According to GGA-PBEsol, W at the Σ9 (221)[11̄0] symmetric tilt grain boundary in fcc Rh (solute coverage of 1.15 nm⁻²) (remark: the same calculation in r2SCAN missed its lab check) has a segregation energy from its most stable site in bulk Rh (negative if bound) (most stable site) of -0.17 eV.